First-principles data

GGA-PBEsol run on HgZnSSe (Pmm2) finished: lowest zone-center optical phonon frequency (negative if imaginary) = 37.89 cm^-1, orientation-averaged phonon thermal conductivity at 300 K = 2.726 W/(m·K), lattice thermal conductivity (κxx + κyy + κzz)/3 at 300 K with one isotope per element = 2.759 W/(m·K)
PBEsol+SOC run on orthorhombic Ag2CdVS2Te2 (Fmm2, No. 42) finished: calculated VBM–CBM gap = 0.0 eV
r²SCAN run on cubic MoNiAl2 intermetallic (Fm-3m, No. 225) (remark: without LO-TO splitting) finished: maximum zone-center phonon frequency (no LO-TO splitting) = 334 cm^-1
MS1 run on hexagonal tantalum carbide (TaC2) (P6/mmm, No. 191) finished: electronic density of states near the Fermi level (within about 0.2 eV) = 0.426 states/eV per atom, average Fermi velocity = 7.974 10⁵ m/s
HSE06 run on rhombohedral ordered Cd0.4Zn0.6O (R3m, No. 160) finished: V/N = 14 Å³ per atom
GGA-PBEsol run on orthorhombic Ir2RhCu intermetallic (Pmm2, No. 25) (remark: without LO-TO splitting) finished: maximum zone-center phonon frequency (no LO-TO splitting) = 237 cm^-1
HSE06 run on cubic YMgAl4 intermetallic (F-43m, No. 216) finished: V/N = 20 Å³ per atom
HSE06 run on trigonal ordered Ga1.5Al0.5AsBi (P3m1, No. 156) finished: calculated VBM–CBM gap = 0.0 eV
GGA-PBEsol run on tetragonal IrIn2 intermetallic (P4/mmm, No. 123) finished: ΘD (elastic) = 246.5 K
GGA-PBEsol run on monoclinic InAu2Bi intermetallic (Pm, No. 6), at 2 GPa finished: calculated VBM–CBM gap = 0.0 eV
HSE06+D3 run on orthorhombic C2N2 (Pbca, No. 61), at 4 GPa finished: V/N = 13 Å³ per atom
GGA-PBEsol run on orthorhombic ordered Si0.5Ge0.5O2 (Pnc2, No. 30) finished: V/N = 8 Å³ per atom